{"formula": "the reaction Si2H6* → 2 SiH3* on Mo(110) precovered with 2.9 (CH3)3CN per nm²", "case": "1.75 nm² cell", "xc": "harmonic transition-state theory on optB88-vdW//rev-vdW-DF2", "remark": "the same calculation in rev-vdW-DF2 missed its lab check on clean surfaces' barriers; the path may rise further; any barrier to entering the layer is left out; only an estimate, as no saddle converged", "log10 γ (reaction probability per gas-phase collision with the surface, no blocking by the layer, 300 °C)": -3.0}